DFT results

[rev-vdW-DF2] stack of α-In2Se3 (fourfold side up), α-In2Se3 (fourfold side down) and α-In2Se3 (fourfold side down) (bottom to top) in AcBbA BaAcB AbBcA stacking, stacking listed bottom to top, anions in uppercase (remark: not checked against measurements): lattice constant (fixed at the lone layer's) = 4.057 Å
[DFT-LDA] 3-layer stack of GaS in AbbA CaaC AccA stacking, stacking listed bottom to top, anions in uppercase (remark: not checked against measurements): lattice constant (fixed at the lone layer's) = 3.532 Å, electrostatic potential step (vacuum above minus below) = 23.2 mV, out-of-plane 2D polarization (positive upward) = 0.205 pC/m
[optB86b-vdW] a 4-layer stack of WSe2 in AbA BcB CbC BaB stacking, sites lettered from the bottom, anions in capitals (remark: not checked against measurements): lattice constant (fixed at the lone layer's) = 3.297 Å, interlayer binding energy (per interface) = 25.00 meV/Å², electrostatic potential step (vacuum above minus below) = -101.1 mV, out-of-plane 2D polarization (positive upward) = -0.895 pC/m
[DFT-LDA] MoSe2 multilayer (N = 4) with the atomic-plane sequence AbA CaC AbA BcB, stacking listed bottom to top, anions in uppercase (remark: not checked against measurements): lattice constant (fixed at the lone layer's) = 3.244 Å, electrostatic potential step (vacuum above minus below) = -69.0 mV, out-of-plane 2D polarization (positive upward) = -0.611 pC/m
[r²SCAN+rVV10] 4-layer stack of InSe in AbbA BccB AbbA BccB stacking, stacking listed bottom to top, anions in uppercase: lattice constant (fixed at the lone layer's) = 4.005 Å
[optB86b-vdW] WSe2/MoSe2/WSe2 trilayer with AbA CaC AcA stacking (bottom to top), site letters run upward, cations lowercase and anions uppercase, layers constrained to equal in-plane lattice constants (remark: not checked against measurements): lattice constant = 3.295 Å, interlayer binding energy (per interface) = 25.11 meV/Å², electrostatic potential step (vacuum above minus below) = 50.4 mV, out-of-plane 2D polarization (positive upward) = 0.446 pC/m
[rev-vdW-DF2] 5-layer stack of MoS2 in AbA CaC AcA CaC AcA stacking, stacking listed bottom to top, anions in uppercase (remark: not checked against measurements): lattice constant (fixed at the lone layer's) = 3.163 Å, interlayer binding energy (per interface) = 22.74 meV/Å², electrostatic potential step (vacuum above minus below) = 63.0 mV, out-of-plane 2D polarization (positive upward) = 0.558 pC/m
[r²SCAN+rVV10] MoS2/WS2/WS2 trilayer with AbA BaB AcA stacking (bottom to top), site letters run upward, cations lowercase and anions uppercase, layers constrained to equal in-plane lattice constants (remark: not checked against measurements): lattice constant = 3.173 Å, biaxial strain of the MoS2 layer = 0.05 %, biaxial strain of the WS2 layer = -0.02 %, interlayer binding energy (per interface) = 22.11 meV/Å², electrostatic potential step (vacuum above minus below) = -22.7 mV, out-of-plane 2D polarization (positive upward) = -0.201 pC/m
[DFT (PBEsol)] Ga2Se3 monolayer in the α-In2Se3 structural family, -1% in-plane biaxial strain, relaxed starting from a polar phase, metal coordination number 4 in the lower sublayer and 6 in the upper (remark: not checked against measurements): lattice constant = 3.733 Å, thickness between its outer atomic planes = 6.34 Å, height of the middle anion above the metals' mean = 0.373 Å, out-of-plane 2D polarization (positive upward) = -10.62 pC/m, electrostatic potential step (vacuum above minus below) = -1.199 V, mean in-plane 2D stress (positive if tensile) = -1.32 N/m
[rev-vdW-DF2] 5-layer stack of BN in Ab Bc Ca Ac Ca stacking, stacking listed bottom to top, anions in uppercase (remark: not checked against measurements): lattice constant (fixed at the lone layer's) = 2.509 Å, interlayer binding energy (per interface) = 21.23 meV/Å², electrostatic potential step (vacuum above minus below) = 280.0 mV, out-of-plane 2D polarization (positive upward) = 2.479 pC/m
[rev-vdW-DF2] a bilayer of WSSe (Se-W-S from the bottom) on MoSe2 sliding from AbA BcB to AbA CaC stacking, sites lettered from the bottom, anions in capitals, strained to a common lattice (remark: not checked against measurements): lattice constant = 3.261 Å, change in the electrostatic potential step (vacuum above minus below) = 93.3 mV, switchable 2D polarization (half the magnitude of the change in the vertical dipole per area) = 0.413 pC/m
[rev-vdW-DF2] parallel bilayer of CdI2-type PbCl2 on InSe sliding from AbbA BcA to AbbA CaB stacking, site letters run upward, cations lowercase and anions uppercase, layers constrained to equal in-plane lattice constants (remark: not checked against measurements): lattice constant = 4.101 Å, change in the electrostatic potential step (vacuum above minus below) = -55.1 mV, switchable 2D polarization (half the magnitude of the change in the vertical dipole per area) = 0.244 pC/m
[DFT-LDA] antiparallel-stacked HfS2 bilayer (interlayer sliding, AbC AcB → AbC BaC), -4% in-plane biaxial strain, sites labeled bottom to top, uppercase for anions and lowercase for cations (remark: not checked against measurements): lattice constant (fixed at the lone layer's with this strain) = 3.422 Å, change in the electrostatic potential step (vacuum above minus below) = -244.7 mV, switchable 2D polarization (half the magnitude of the change in the vertical dipole per area) = 1.083 pC/m, sliding barrier = 10.08 meV per unit cell, sliding barrier per area = 0.995 meV/Å², peak interlayer shear stress = 254 MPa
[DFT-LDA] antiparallel-stacked ZrSe2 bilayer (interlayer sliding, AbC AcB → AbC BaC), at 2 GPa vertical pressure, sites listed from the bottom up, capitals for anions (remark: not checked against measurements): lattice constant (fixed at the lone layer's) = 3.709 Å, 2D elastic constant C11 of one layer = 70.2 N/m, 2D elastic constant C12 of one layer = 13.5 N/m
[rev-vdW-DF2] parallel-stacked bilayer H-MoTe2 sliding from AbA BcB to AbA CaC, at 2 GPa vertical pressure, sites listed from the bottom up, capitals for anions (remark: not checked against measurements): lattice constant (fixed at the lone layer's) = 3.523 Å, change in the electrostatic potential step (vacuum above minus below) = 169.7 mV, switchable 2D polarization (half the magnitude of the change in the vertical dipole per area) = 0.751 pC/m, 2D elastic constant C11 of one layer = 88.5 N/m, 2D elastic constant C12 of one layer = 19.6 N/m
[DFT-LDA] parallel bilayer of SnS2 on H-MoTe2 sliding from AbA BcA to AbA CaB stacking, site letters run upward, cations lowercase and anions uppercase, layers constrained to equal in-plane lattice constants (remark: not checked against measurements): lattice constant = 3.534 Å
[DFT-LDA] 5-layer stack of WS2 in AbA CaC BcB CbC BcB stacking, stacking listed bottom to top, anions in uppercase (remark: not checked against measurements): lattice constant (fixed at the lone layer's) = 3.131 Å, electrostatic potential step (vacuum above minus below) = 158.8 mV, out-of-plane 2D polarization (positive upward) = 1.406 pC/m
[rev-vdW-DF2] stack of α-In2Se3-type In2S3 (fourfold side up), α-In2Se3-type In2S3 (fourfold side up) and α-In2Se3-type In2S3 (fourfold side down) (bottom to top) in AcBbA BaCcB CaAbC stacking, stacking listed bottom to top, anions in uppercase (remark: not checked against measurements): lattice constant (fixed at the lone layer's) = 3.891 Å
[DFT-LDA] parallel SnS2-on-ZrS2 heterobilayer sliding from the AbC AbC to the AbC BcA configuration, site letters run upward, cations lowercase and anions uppercase, layers constrained to equal in-plane lattice constants (remark: not checked against measurements): lattice constant = 3.613 Å, change in the electrostatic potential step (vacuum above minus below) = -47.3 mV, switchable 2D polarization (half the magnitude of the change in the vertical dipole per area) = 0.209 pC/m, sliding barrier (out of AbC AbC stacking) = 30.89 meV per unit cell, sliding barrier per area (out of AbC AbC stacking) = 2.732 meV/Å², sliding barrier (out of AbC BcA stacking) = 4.09 meV per unit cell
[optB86b-vdW] antiparallel-stacked PtSe2 bilayer (interlayer sliding, AbC AcB → AbC BaC), stacking listed bottom to top, anions in uppercase (remark: not checked against measurements): lattice constant (fixed at the lone layer's) = 3.710 Å, change in the electrostatic potential step (vacuum above minus below) = -168.6 mV, switchable 2D polarization (half the magnitude of the change in the vertical dipole per area) = 0.746 pC/m, 2D elastic constant C11 of one layer = 72.1 N/m, 2D elastic constant C12 of one layer = 20.2 N/m
[r²SCAN+rVV10] bilayer of H-MoSTe (S-Mo-Te from the bottom) on WSe2 sliding from AbA BaB to AbA CbC stacking, site letters run upward, cations lowercase and anions uppercase, layers constrained to equal in-plane lattice constants (remark: not checked against measurements): lattice constant = 3.325 Å, biaxial strain of the WSe2 layer = 0.66 %, biaxial strain of the H-MoSTe (S-Mo-Te from the bottom) layer = -0.74 %, magnitude of the electrostatic potential step across a lone H-MoSTe layer on this lattice = 1.536 V, change in the electrostatic potential step (vacuum above minus below) = -40.0 mV, switchable 2D polarization (half the magnitude of the change in the vertical dipole per area) = 0.177 pC/m
[DFT-LDA] a bilayer of MoSSe (S-Mo-Se from the bottom) on MoSe2 sliding from AbA BcB to AbA CaC stacking, sites lettered from the bottom, anions in capitals, strained to a common lattice (remark: not checked against measurements): lattice constant = 3.211 Å, change in the electrostatic potential step (vacuum above minus below) = 174.2 mV, switchable 2D polarization (half the magnitude of the change in the vertical dipole per area) = 0.771 pC/m, sliding barrier (out of AbA BcB stacking) = 26.31 meV per unit cell, sliding barrier per area (out of AbA BcB stacking) = 2.945 meV/Å², sliding barrier (out of AbA CaC stacking) = 16.24 meV per unit cell
[DFT-LDA] bilayer of PtSSe (S-Pt-Se from the bottom) on H-MoTe2 sliding from AbA BcA to AbA CaB stacking, site letters run upward, cations lowercase and anions uppercase, layers constrained to equal in-plane lattice constants (remark: not checked against measurements): lattice constant = 3.526 Å, change in the electrostatic potential step (vacuum above minus below) = 261.5 mV, switchable 2D polarization (half the magnitude of the change in the vertical dipole per area) = 1.158 pC/m, sliding barrier (out of AbA BcA stacking) = 55.63 meV per unit cell, sliding barrier per area (out of AbA BcA stacking) = 5.166 meV/Å², sliding barrier (out of AbA CaB stacking) = 19.76 meV per unit cell